Simulation summary

crystal; case; theory; remark; core-level Si 2p3/2 binding-energy shift (relative to Si bonded to 3 Cl and Si in gaseous Si2Cl6) [eV]
non-crystalline Al₂O₃ carrying 7.2 OH per nm² of surface; Si atom (bonded to 3 Cl and Si, and to O of the surface) of intact adsorbed Si2Cl6, at a coverage of 0.90/nm²; HSE06 ΔSCF on r2SCAN+rVV10 geometries; "not checked against measurements; one small patch, and a learned potential made the glass; the surface is metastable, as it has a lower form; a bond of the surface opens"; -1.26